4H-carborundum, substitutional Be on the C site, at the k site of C, total magnetic moment 3 μ_B for q = +1 and 2 μ_B for q = 0
functional: HISS
remark: one charge is never the lowest (negative U); the same atoms are lower as another defect; the spin is unsure
generalised configuration coordinate offset ΔQ between the +1 and 0 charge states: 0.97 amu^½ Å
largest atomic displacement between the +1 and 0 charge states: 0.11 Å

wurtzite GaN in P63mc, interstitial Co, net spin 3 μB at charge +2 and 2 μB at charge +1
functional: HSE06
generalised configuration coordinate offset ΔQ between the +2 and +1 charge states: 1.46 amu^½ Å
largest atomic displacement between the +2 and +1 charge states: 0.07 Å